With r2SCAN meta-GGA, we obtain for an O atom (bonded to 1 Ga and 2 Zn; 2.97 Å from the defect) at an O vacancy holding one H (charge +1; as H on metal; the missing O was bonded to 1 Ga and 2 Zn; nearest metals Ga at 1.7 Å, Zn at 1.9 Å, Zn at 3.3 Å, Zn at 3.3 Å and Ga at 3.3 Å) in amorphous gallium zinc oxide with an atomic Ga:Zn ratio of 1:2 (remark: such values missed their lab check; a learned potential made the glass) a ¹⁷O quadrupole coupling constant (C_Q) of -5.22 MHz and an electric-field-gradient (EFG) asymmetry η of 0.79.
Calculations on a Ga atom (with a share of the trapped electrons; neighbours O at 1.90, 1.91 and 1.97 Å; nearest metal In at 2.93 Å; 3.04 Å from the defect) at interstitial H (charge -1; as a hydroxyl; nearest metals Ga at 2.4 Å, In at 2.7 Å, Ga at 3.0 Å, Ga at 3.3 Å and Ga at 3.4 Å) in amorphous 1:4:1 indium-gallium-zinc oxide with HSE06 ΔSCF on r2SCAN geometries (remark: not checked against measurements; a learned potential made the glass; metals trap two of the electrons, and in HSE06 such forms are almost never as stable as charge +1; includes a lasting rearrangement of the glass; without the cell's charged background, about 0.2 eV higher per unit of positive charge) yield a XPS chemical shift ΔEb of the Ga 2p level relative to its mean in the defect-free film of -0.30 eV.
With rev-vdW-DF2, we obtain for an adlayer of acac on Rh(100) (1.82 nm² cell, acac: acetylacetonate) a work function Φ at 0.6 nm⁻² of 5.00 eV, an average QTAIM (Bader) charge per adsorbate at 0.6 nm⁻² of -0.67 e, a work function Φ at 1.1 nm⁻² of 4.74 eV, an average QTAIM (Bader) charge per adsorbate at 1.1 nm⁻² of -0.69 e, a work function Φ at 1.7 nm⁻² of 4.52 eV and an average QTAIM (Bader) charge per adsorbate at 1.7 nm⁻² of -0.70 e.
With ωB97M-V/SMD//B3LYP-D4, we obtain for the process SiH3(NH2) + H2O → SiH2(OH)(NH2) + H2 in the aqueous phase (undissociated solutes at 1 mol L⁻¹ in pure water, no explicit solvent molecules) (remark: checked against only a few measurements) a reaction free energy at 25 °C of -82.0 kJ/mol and an electronic reaction energy ΔE of -68.1 kJ/mol.
Calculations on an O atom (in C4H12O4Ti; bonded to C and Ti, and to Si of the surface) of reacted Ti(OMe)4 (turned into C4H13O5Ti (with OH from the slab, on Si)) on Si(100)-(2×1) with one OH and one H coadsorbed on each dimer in a non-alternating arrangement along the row (surface coverage 0.85 nm⁻²) with r2SCAN+rVV10 (remark: the surface is metastable, as it has a lower form; other products may be lower) yield an oxygen–carbon bond length of 1.44 Å, an oxygen–titanium bond length of 2.16 Å, a bond length between adsorbate O and surface Si of 1.71 Å and a vertical distance above the highest heavy atom of the adsorbate-free surface of 0.0 Å.
With GGA-PBEsol, we obtain for Mo-for-Co substitution at the Σ5 (310)[001] STGB of fluorite CoSi2 (one solute per 0.89 nm² of boundary area) (remark: not checked against measurements; a lower, rearranged form isn't counted; the solute relaxes over 1 Å off that site) a segregation energy from its most stable form, off the lattice sites beside an empty Co site, in bulk CoSi2 (negative if bound) (most stable site) of -2.06 eV.
Calculations on the aqueous oxidation of the Si-Si bond of Si(OH)F-Si on an edge of a ten-atom cage cut from silicon and capped with H, as on a (100) face (a cluster model of silicon) by H2O2 with F⁻ (3 further explicit waters, etchant at 1 mol/L, its parts already together, multistep oxidation) with B3LYP-D4/C-PCM (remark: this method missed its lab check) yield a ΔG at 25 °C from the lower to the upper of the two points defining the ωB97M-V barrier of 41.2 kJ/mol.
Calculations on a PKA on the F sublattice of aluminium fluoride (α-AlF3, 2-fold coordinated by Al, 176-atom supercell at 0 K, recoil along [0.76 0.24 -1 0.91], 28° from the nearest bond direction, impact parameter 0.7 Å to the F atom 5.0 Å ahead, single trajectory at 46.9 eV recoil energy) with PBEsol on r2SCAN geometries (remark: not checked against measurements) yield an E_stored (relaxed defect configuration) of 5.35 eV.
Calculations on the etch step (*F)(*S)(*SH)ZnF → the surface without it + ZnF2(g) (ZnF2 leaving; once the site has reacted with 2 HF) on zb-ZnS(110), bare (1.22 nm² slab cell) with RPBE//r2SCAN+rVV10 (remark: not checked against measurements; no saddle was found) yield a barrier height of 0.48 eV.
With PBEsol on HSE06 geometries, we obtain for a substitutional Nb impurity at the Al site in corundum (aluminum oxide) (charge -1, spin 3/2, about C3 symmetry, nucleus: Al with 6 O at 1.81 to 1.98 Å, 3.55 Å from the atom with the most spin, mean of 3 alike) a ²⁷Al quadrupolar coupling constant of -4.31 MHz and a N↑ − N↓ in the atom's Voronoi cell of 0.005 electrons.
With LAK on r2SCAN geometries, we obtain for an O atom (neighbours In at 2.05 Å (which has 4 O), In at 2.20 Å (6 O), In at 2.45 Å (6 O), In at 2.49 Å (6 O); 2.19 Å from the defect) at an O vacancy (charge +2; the missing O was bonded to 2 In and 2 Zn; nearest metals In at 2.2 Å, Zn at 2.2 Å, In at 2.3 Å, Zn at 2.8 Å and Zn at 3.4 Å) in amorphous indium zinc oxide with an atomic In:Zn ratio of 1:2 (remark: such values missed their lab check; a learned potential made the glass) a ¹⁷O quadrupole coupling constant (C_Q) of 4.46 MHz and an electric-field-gradient (EFG) asymmetry η of 0.48.
Calculations on *Mo(CH2CHCH2)4 → *Mo(CH2CHCH2)3 + *CH2CHCH2 on Mo(110) (CH2CHCH2 precoverage 2.9 nm⁻²) (slab cell with a surface area of 1.75 nm²) with optB88-vdW//rev-vdW-DF2 (remark: the same calculation in rev-vdW-DF2 missed its lab check on clean surfaces' barriers; the layer rearranges into a higher form than its reference, and a lower one may exist; the search may have missed a lower arrangement of the layer; no saddle, and the path may rise further) yield an energy of the highest point on the proposed path relative to the adsorbed reactant of 0.35 eV.
Calculations on InAs in F-43m (under a constant hydrostatic pressure of 4 GPa, in tension along [100], other stresses relaxed, stress and strain counted from the hydrostatic state) with GGA-PBEsol yield a true axial stress σt under 15% tensile strain of 9.14 GPa, a true axial stress σt under 17.5% tensile strain of 10.7 GPa and a true axial stress σt under 20% tensile strain of 12.0 GPa.
Calculations on a complex of a substitutional C impurity at the B site and antisite N on the B sublattice in h-boron nitride (q=-1, site symmetry C1, expt. lattice) with RPBE (remark: the structure may be metastable in r2SCAN) yield a d_min(C–N) at the defect of 1.296 Å and an average distance between the defect N atom and 2 neighboring N atoms of 1.450 Å.
Calculations on the reaction Ni(CH2CHCH2)(Cp)* → Ni(Cp)* + CH2CHCH2* on Ni/Si-terminated NiSi(111) precovered with 4.3 I per nm² (slab cell with a surface area of 1.16 nm²) with harmonic transition-state theory on RPBE//rev-vdW-DF2 (remark: the layer rearranges into a higher form than its reference, and a lower one may exist; may be too fast, as any rise to the separated fragments isn't counted; the reactant is unbound in this method, so this means little) yield a log10 of the forward rate coefficient in s⁻¹ at 200 °C of -1.6, a log10 of the forward rate coefficient in s⁻¹ at 300 °C of 1.0 and a log10 of the forward rate coefficient in s⁻¹ at 400 °C of 2.8.
With r2SCAN + one-dimensional multiphonon theory with HSE06 coupling, we obtain for a substitutional Pd impurity at the Al site in w-aluminum nitride (net spin moment: 1 μB for charge +2, 2 μB for charge +1) (remark: one charge would lose its carrier to a band; other routes probably dominate; such values missed their lab check badly, and real capture can be far faster) a direct nonradiative multiphonon hole capture cross section at T = 300 K, initial charge state +1 of 1.8e-23 cm².